Simulation summary

## rocksalt PbPo, neutral point defect O_i, supercell of 32 atoms
OFR2 results
calculated max. energy gap near EF: 0.760 eV
calculated E_gap (HOMO-LUMO): 0.000 eV

## Hf3Co2Ga4 in P3, neutral Co vacancy (next to 3 Ga and 6 Hf), 27-atom cell
r2SCAN+rVV10 results
average DOS within approximately ±0.4 eV of the Fermi level: 0.445 states/eV per atom

## Au1 Ge2 Zr2 in P4/mbm, #127, point defect Sc_Zr, on 1 of 12 sublattice sites
r2SCAN+SOC results
remark: doubtful: it includes the strain energy of another functional's geometry
substitution energy: -0.5 eV

## Au4 Bi1 In7 in P-43m, #215, point defect Sn_Bi, on 1 of 4 sublattice sites
BEEF-vdW results
remark: doubtful
average DOS within approximately ±0.4 eV of the Fermi level: 0.360 states/eV per atom

## Cd3 Hg2 Se6 Zn1 in Pm, #6, point defect Al_Hg (site 2 of 2), on 1 of 4 sublattice sites
SOGGA results
calculated E_gap (HOMO-LUMO): 0.000 eV

## LaAgIn5 in P4/mmm, neutral In interstitial, 28-atom cell, from the pure elements
HSE06 results
remark: doubtful: it includes the strain energy of another functional's geometry
defect formation energy: 0.7 eV

## Nb2 Ta1 Te8 W1 in Imm2, #44
r2SCAN results
remark: doubtful: it includes the strain energy of another functional's geometry
formation energy from the elements: -0.4 eV/atom

## BiSb2Te3 in P-3m1, S substituting for Te (next to 3 Sb), 1 in 24
LDA results
remark: doubtful: it includes the strain energy of another functional's geometry
substitution energy: 0.0 eV

## Co1 Rh1 in I41/amd, #141, (100) facet, 5.4 Å thin film
PBEsol results
avg. NN distance rNN: 2.538 Å
separation of the film's two opposite outermost atomic planes: 3.609 Å
shortest interatomic distance: 2.520 Å

## LiVTiSe4 in Cm, (010) surface, 3.5 Å film
HISS results
maximum atom-resolved spin moment: 1.662 μB

## Fe1 V2 W1 in Fm-3m, #225, point defect Ti_V, on 1 of 16 sublattice sites
rev-vdW-DF2 results
remark: doubtful: it includes the strain energy of another functional's geometry
substitution energy: -0.2 eV

## L12 Pt3In in Pm-3m, #221, (111) facet, 6.9 Å thin film
PBEsol results
average DOS within approximately ±0.2 eV of the Fermi level: 0.941 states/eV per atom